crystal; space group; case; expt.; functional; calculated VBM–CBM gap [eV]
wurtzite cadmium(II) selenide; P6₃mc; (10-10)-oriented surface, film thickness 18.7 Å; bulk CdSe (hexagonal, P63mc): band gap = 1.7 eV; HSE06@PBE; 1.75
hafnium(IV) oxide; P4₂/nmc; (1 0 0)-oriented surface, film thickness 3.5 Å; bulk HfO2 (monoclinic, P21/c): band gap = 5.7 eV; PBE0@PBE; 6.39
α-CsCl; Pm-3m; -; band gap = 8.1 eV; HSE06@PBE; 6.65
Zn₅S₃Te₂; C2; (1 0 0)-oriented surface, film thickness 17.8 Å; -; PBE; 1.26
Li3Sb; Fm-3m; -; band gap = 1.25 eV (β); TPSS; 0.82
BaGeO3; P212121; (001) surface, 6.4 Å film; -; PBEsol; 3.64
WRe; -; slab model of the (010) surface, ~9 Å thick ({110} of the parent cubic lattice); -; PBEsol; 0.00
wurtzite AlP; P63mc; (11-20) surface, 11.6 Å film; bulk AlP (zinc blende, F-43m): band gap = 2.43 eV (298 K); HSE06@PBE; 2.56